1. β-Ga2O3 (C2/m) with Si on 4.17% of the Ga sites (1.6×10²¹ cm⁻³), periodic array of neutral dopants, site beside 4 O, at the undoped r2SCAN lattice, site symmetry m, no spin-orbit coupling: r²SCAN (remark: not checked against measurements) Fermi level relative to the conduction band minimum in the rigid-band model of the undoped host with the same number of electrons 1.358 eV, Fermi-level DOS of the undoped crystal in the rigid-band approximation (RBA) at the same electron density n 2.3e+21 per eV per cm³
2. a-Ga$_2$O$_3$:O_i, charge -2, as an oxide ion, with O bonded to Ga at 1.93 Å, Ga at 2.00 Å, Ga at 2.07 Å, Ga at 2.34 Å: r²SCAN (remark: a learned potential made the glass) highest harmonic LVM wavenumber of the defect in a rigid host 542 1/cm, QTAIM charge of that O atom -1.35 e
3. InGaZnO$_4$ (R3m) containing 1.4×10²¹ cm⁻³ of Nb_Zn defects (11.1% of Zn sites), crystal with Ga and Zn in separate layers, periodic array of neutral dopants, at the undoped r2SCAN lattice, no spin-orbit coupling: TASK on r2SCAN geometries (remark: not checked against measurements; the Fermi level is uncertain) E$_F$ relative to the CB edge 1.240 eV
4. H interstitial in amorphous In-Ga-Zn-O (In:Ga:Zn = 2:1:3), mean over 5 sites with 1 In + 1 Ga + 1 Zn around the hydroxyl's O: HSE (remark: a learned potential made the glass; not checked against measurements) lowest barrier for a single proton hop to another O in the +1 charge state 0.46 eV